Calculated properties

Q: What does SevenNet-0 (machine-learned potential) give for phosphorus incorporated on the nitrogen sublattice (P_N) in antiferroelectric sodium cyanide (space group Pmmn, no. 59) (on 1 of 16 sublattice sites)?
A: The substitutional energy is 3.61 eV.

Task: estimate the WC result for Pd substituting for Ta in Ta2O5 (space group Cmmm) (1 in 8) (remark: doubtful: it includes the strain energy of another functional's geometry).
Answer: substitutional energy 11.24 eV

Task: estimate the DFT-r2SCAN result for Al substituting for Si (site 1 of 2) in HfWSi2C4 (space group P3m1) (1 in 8).
Answer: substitutional energy 0.34 eV

Task: estimate the DFT-PBEsol result for lead incorporated on the niobium sublattice (Pb_Nb) in Nb2C (niobium hemicarbide) (space group P-3m1, no. 164) (on 1 of 18 sublattice sites).
Answer: substitutional energy 3.63 eV

Q: What does DFT-PBEsol give for V substituting for Mo in Na2MoO4 (space group Fddd) (1 in 4)?
A: The substitutional energy is 1.11 eV.

Q: What does rVV10 give for fluorine incorporated on the oxygen sublattice (F_O) (site 2 of 3) in GeS2O8 (space group C2/m, no. 12) (on 1 of 24 sublattice sites)?
A: The substitutional energy is 0.22 eV.

Task: estimate the PET-OMAD-S (machine-learned potential) result for antimony incorporated on the germanium sublattice (Sb_Ge) (site 2 of 2) in La8PtGe5 (space group I-4, no. 82) (on 1 of 10 sublattice sites).
Answer: substitutional energy -0.74 eV

Q: What does PET-OMat-S (machine-learned potential) give for indium incorporated on the germanium sublattice (In_Ge) (site 4 of 12) in ordered Sn0.125Ge0.75Si0.125 (space group Cm, no. 8) (on 1 of 36 sublattice sites)?
A: The substitutional energy is 0.46 eV.

Q: What does DFT-HSE06 give for zirconium incorporated on the titanium sublattice (Zr_Ti) in γ-titanium monoaluminide (on 1 of 16 sublattice sites)?
A: The substitutional energy is 0.09 eV.

Q: What does r2SCAN+rVV10 give for rhodium incorporated on the tungsten sublattice (Rh_W) in tungstenite (tungsten(IV) sulfide) (space group P63/mmc, no. 194) (on 1 of 8 sublattice sites) (remark: doubtful: it includes the strain energy of another functional's geometry)?
A: The substitutional energy is 3.96 eV.

Task: estimate the DFT-PBEsol result for cadmium incorporated on the gallium sublattice (Cd_Ga) in Zr5Co2Ga (space group I4/mcm, no. 140) (on 1 of 4 sublattice sites).
Answer: substitutional energy 1.30 eV

Q: What does DFT-r2SCAN give for tin incorporated on the vanadium sublattice (Sn_V) in gamma-vanadium dihydride (space group Fm-3m, no. 225) (on 1 of 16 sublattice sites) (remark: doubtful)?
A: The substitutional energy is 3.07 eV.

Q: What does vdW-DF2 give for tin incorporated on the tantalum sublattice (Sn_Ta) (site 2 of 2) in anosovite-type tritantalum pentanitride (on 1 of 18 sublattice sites) (remark: doubtful: it includes the strain energy of another functional's geometry)?
A: The substitutional energy is 6.16 eV.

Q: What does DFT-PBEsol give for tellurium incorporated on the zinc sublattice (Te_Zn) (site 2 of 3) in 6H-zinc monosulfide (space group P63mc, no. 186) (on 1 of 24 sublattice sites)?
A: The substitutional energy is 3.87 eV.

Q: What does DFT-PBEsol give for rhodium incorporated on the iridium sublattice (Rh_Ir) in alpha-lithium iridate (on 1 of 6 sublattice sites)?
A: The substitutional energy is -0.22 eV.

Q: What does DFT-HSE06 give for cadmium incorporated on the silver sublattice (Cd_Ag) (site 2 of 2) in Sc3PdAg3O8 (space group C2/m, no. 12) (on 1 of 6 sublattice sites) (remark: doubtful: the cells may differ in a second way, such as a distortion that only some of them made, so their differences needn't come from the stated change)?
A: The substitutional energy is -0.34 eV.

Task: estimate the DFT-HSE06 result for lutetium incorporated on the niobium sublattice (Lu_Nb) (12-fold site) in Nb5Se4 (space group I4/m, no. 87) (on 1 of 15 sublattice sites).
Answer: substitutional energy 0.63 eV

Task: estimate the BEEF-vdW result for Sn substituting for Si (site 5 of 8) in GeSi4C2 (space group Cm) (1 in 24).
Answer: substitutional energy 1.95 eV

Q: What does AM05 give for tin incorporated on the gallium sublattice (Sn_Ga) in orthorhombic perovskite YGaO3 (on 1 of 8 sublattice sites) (remark: doubtful: it includes the strain energy of another functional's geometry)?
A: The substitutional energy is 3.16 eV.

Q: What does DFT-PBEsol give for germanium incorporated on the arsenic sublattice (Ge_As) (4-fold site) in Ba3PAs (space group Cmmm, no. 65) (on 1 of 6 sublattice sites) (remark: doubtful: it relaxed to a cell whose proportions differ from the given one's by over 8%)?
A: The substitutional energy is 1.70 eV.

Q: What does PBEsol+D3(BJ) give for magnesium incorporated on the lithium sublattice (Mg_Li) in LiInP2O7 (lithium indium pyrophosphate) (space group P21, no. 4) (on 1 of 6 sublattice sites) (remark: doubtful: it includes the strain energy of another functional's geometry)?
A: The substitutional energy is 1.24 eV.

Task: estimate the DFT-PBEsol result for Bi substituting for Sn in Hf6MnSn2 (space group P-62m) (1 in 6) (remark: doubtful).
Answer: substitutional energy 0.56 eV

Q: What does PET-OMat-S (machine-learned potential) give for bismuth incorporated on the antimony sublattice (Bi_Sb) (site 3 of 3) in Mo2Sb3 (space group C2/m, no. 12) (on 1 of 18 sublattice sites)?
A: The substitutional energy is 0.70 eV.

Task: estimate the DFT-r2SCAN result for lutetium incorporated on the gold sublattice (Lu_Au) in TiAu2 (space group I4/mmm, no. 139) (on 1 of 18 sublattice sites).
Answer: substitutional energy 0.99 eV